Within DFT (r2SCAN), Ti5Al3 [Cmmm] is found to have an average QTAIM charge of Ti of 0.56 e and an average QTAIM charge of Al of -0.93 e.
Within DFT (r2SCAN), RhRu3Y2 [R-3m, No. 166] is found to have an average QTAIM charge of Y of 1.63 e, an average QTAIM charge of Ru of -0.74 e and an average QTAIM charge of Rh of -1.03 e.